Calculated properties

1. Ba2SrInO in P4/mmm: BLYP density of states N(E) averaged over approximately EF ± 0.2 eV 0.733 states/eV per atom
2. cubic Nb3Ru in Pm-3n, -0.5% uniaxial strain along [111]: r²SCAN+rVV10 density of states N(E) averaged over approximately EF ± 0.2 eV 0.662 states/eV per atom, E(ε) − E(0) 0.217 meV/atom, stress along the uniaxial loading direction (positive for tension) -0.828 GPa
3. cubic ordered V3Sn0.5Si0.5 in Pm-3: GGA-PBEsol density of states N(E) averaged over approximately EF ± 0.2 eV 1.416 states/eV per atom, Voigt–Reuss–Hill shear modulus 65.04 GPa, Young's modulus (Voigt–Reuss–Hill average) 175.2 GPa, C11 285.2 GPa, C12 142.6 GPa, C44 61.16 GPa
4. rhombohedral thallium hexafluoroantimonate (TlSbF6) in R-3: GGA-PBEsol volume per atom 16 Å³ per atom
5. rhombohedral AuCuCl6 in R-3: r2SCAN meta-GGA enthalpy of formation -0.4 eV per atom
6. tetragonal V2Mn3Al in P4/mmm: LAK (remark: doubtful) density of states N(E) averaged over approximately EF ± 0.2 eV 0.405 states/eV per atom, electron spin polarization in an energy window around EF 27.25 %, maximum atom-resolved spin moment 3.293 Bohr magnetons
7. orthorhombic bismuth trifluoride (BiF3) in Cmcm: GW (G0W0@HSE06) calculated band-gap energy 7.6 eV
8. CsCl-type TiCo: SCAN net magnetization 0.4 μB/atom